DFT results

| Compound | Symmetry | Method | Result |
|---|---|---|---|
| La2RhIrAs2O2 | P-4m2 | r2SCAN | elastic stiffness C11 197 GPa; elastic stiffness C12 65.5 GPa; elastic stiffness C13 80.1 GPa; elastic stiffness C33 121 GPa; elastic stiffness C44 50.4 GPa; elastic stiffness C66 75.6 GPa |
| Cs2NaCrCl6 | Fm-3m | r2SCAN+U+rVV10 | elastic stiffness C11 52.5 GPa; elastic stiffness C12 14.8 GPa; elastic stiffness C44 15.5 GPa |
| Zn3GaB6PO12 | R3m | r2SCAN | elastic stiffness C11 331 GPa; elastic stiffness C12 132 GPa; elastic stiffness C13 129 GPa; elastic stiffness C33 337 GPa; elastic stiffness C44 96.0 GPa; elastic stiffness C14 9.0 GPa |
| Y3Mg3Pd2Au | P-62m | r2SCAN | elastic stiffness C11 95.6 GPa; elastic stiffness C12 64.3 GPa; elastic stiffness C13 68.3 GPa; elastic stiffness C33 90.8 GPa; elastic stiffness C44 26.7 GPa |
| LaPd2As2 | I4/mmm | r2SCAN | elastic stiffness C11 171 GPa; elastic stiffness C12 64.2 GPa; elastic stiffness C13 96.4 GPa; elastic stiffness C33 157 GPa; elastic stiffness C44 52.0 GPa; elastic stiffness C66 28.9 GPa |
| BaCa3Ge2 | Pmc21 | r2SCAN | elastic stiffness C11 66.0 GPa; elastic stiffness C12 27.4 GPa; elastic stiffness C13 16.4 GPa; elastic stiffness C22 55.2 GPa; elastic stiffness C23 26.2 GPa; elastic stiffness C33 50.9 GPa |
| yttrium oxytungstate (Y2WO6) | P212121 | r2SCAN | elastic stiffness C44 64.1 GPa; elastic stiffness C55 63.6 GPa; elastic stiffness C66 70.6 GPa |
| La2Zn4Al3Sn | P-4m2 | r2SCAN | elastic stiffness C11 120 GPa; elastic stiffness C12 39.5 GPa; elastic stiffness C13 57.2 GPa; elastic stiffness C33 118 GPa; elastic stiffness C44 41.3 GPa; elastic stiffness C66 48.5 GPa |
| manganese(II) bromide (MnBr2) | P-3m1 | r2SCAN+U+rVV10 | elastic stiffness C11 60.6 GPa; elastic stiffness C12 19.2 GPa; elastic stiffness C13 9.1 GPa; elastic stiffness C33 25.2 GPa; elastic stiffness C44 6.2 GPa; elastic stiffness C14 -1.8 GPa |
| Mg15In4Al | P4/mmm | r2SCAN | elastic stiffness C11 72.7 GPa; elastic stiffness C12 32.2 GPa; elastic stiffness C13 31.5 GPa; elastic stiffness C33 73.6 GPa; elastic stiffness C44 26.5 GPa; elastic stiffness C66 25.9 GPa |
| Zn2GaAl3 | C2/m | r2SCAN | elastic stiffness C44 20.9 GPa; elastic stiffness C55 23.3 GPa; elastic stiffness C66 22.5 GPa; elastic stiffness C15 -8.4 GPa; elastic stiffness C25 1.5 GPa; elastic stiffness C35 2.1 GPa |
| C7H8BrCuNO | P-1 | r2SCAN+rVV10 | elastic stiffness C24 0.7 GPa; elastic stiffness C25 2.5 GPa; elastic stiffness C26 -4.0 GPa; elastic stiffness C34 -4.5 GPa; elastic stiffness C35 -2.5 GPa; elastic stiffness C36 1.6 GPa |
| Ca4AuSnN2 | Amm2 | r2SCAN | elastic stiffness C11 134 GPa; elastic stiffness C12 20.7 GPa; elastic stiffness C13 36.6 GPa; elastic stiffness C22 114 GPa; elastic stiffness C23 30.1 GPa; elastic stiffness C33 83.7 GPa |
| Sc4BiS2 | Cmcm | r2SCAN | elastic stiffness C11 156 GPa; elastic stiffness C12 62.5 GPa; elastic stiffness C13 51.7 GPa; elastic stiffness C22 118 GPa; elastic stiffness C23 73.7 GPa; elastic stiffness C33 140 GPa |
| Y3IrAl3GeSi | P-6 | r2SCAN | elastic stiffness C11 176 GPa; elastic stiffness C12 53.8 GPa; elastic stiffness C13 67.5 GPa; elastic stiffness C33 218 GPa; elastic stiffness C44 104 GPa |
| orthorhombic La2CoO4 | - | r2SCAN+U | elastic stiffness C11 214 GPa; elastic stiffness C12 97.9 GPa; elastic stiffness C13 86.4 GPa; elastic stiffness C22 242 GPa; elastic stiffness C23 113 GPa; elastic stiffness C33 177 GPa |
| C4H3KN2O4 | C2/c | r2SCAN+rVV10 | elastic stiffness C11 42.1 GPa; elastic stiffness C12 16.0 GPa; elastic stiffness C13 9.2 GPa; elastic stiffness C22 45.4 GPa; elastic stiffness C23 7.9 GPa; elastic stiffness C33 19.3 GPa |
| Ti6Ru5Ir | Immm | r2SCAN | elastic stiffness C44 98.9 GPa; elastic stiffness C55 160 GPa; elastic stiffness C66 98.8 GPa |
| ZnFeGaO4 | Imma | r2SCAN+U | elastic stiffness C11 317 GPa; elastic stiffness C12 101 GPa; elastic stiffness C13 155 GPa; elastic stiffness C22 313 GPa; elastic stiffness C23 154 GPa; elastic stiffness C33 263 GPa |
| VO(HPO4)·2H2O | P21/c | r2SCAN+U+rVV10 | elastic stiffness C44 51.3 GPa; elastic stiffness C55 15.2 GPa; elastic stiffness C66 24.5 GPa; elastic stiffness C15 8.2 GPa; elastic stiffness C25 10.0 GPa; elastic stiffness C35 5.9 GPa |
| Pd5GaAs | P4/mmm | r2SCAN | elastic stiffness C11 232 GPa; elastic stiffness C12 143 GPa; elastic stiffness C13 132 GPa; elastic stiffness C33 242 GPa; elastic stiffness C44 77.0 GPa; elastic stiffness C66 82.5 GPa |
| MgV2Co3Sb3 | Cc | r2SCAN | elastic stiffness C46 7.2 GPa |
| Co2NiRhAl4 | R-3m | r2SCAN | elastic stiffness C11 340 GPa; elastic stiffness C12 103 GPa; elastic stiffness C13 84.4 GPa; elastic stiffness C33 364 GPa; elastic stiffness C44 97.8 GPa; elastic stiffness C14 -28.8 GPa |
| Nb2PtSe6 | C2/m | r2SCAN+rVV10 | elastic stiffness C44 20.9 GPa; elastic stiffness C55 15.7 GPa; elastic stiffness C66 10.9 GPa; elastic stiffness C15 4.4 GPa; elastic stiffness C25 2.1 GPa; elastic stiffness C35 13.3 GPa |